Calculated properties

Compound & Symmetry & System & Theory & Remark & Result \\
\hline
Zr2NbIn & P4/mmm, no. 123 & (110) surface plane, slab thickness = 12.4 Å & HSE12s+SOC & - & density of states within about 0.2 eV of the Fermi level 0.926 states/eV per atom \\
Hg2CuTi-type Mn2CoGa & - & - & HISS & doubtful: the run may have ended in a false, metastable or unconverged electronic or spin state & density of states within about 0.2 eV of the Fermi level 0.248 states/eV per atom; spin polarisation near the Fermi level 1.75 %; largest spin moment on one atom 3.789 μB \\
CoAuAgSn2 & P3m1, no. 156 & - & DFT (LDA) & - & density of states within about 0.4 eV of the Fermi level 0.481 states/eV per atom; largest spin moment on one atom 0.001 μB \\
MnP-type WP & - & Ag at the W position (Ag_{W}), 1 out of 16 & DFT-PBEsol & - & substitution energy 2.21 eV \\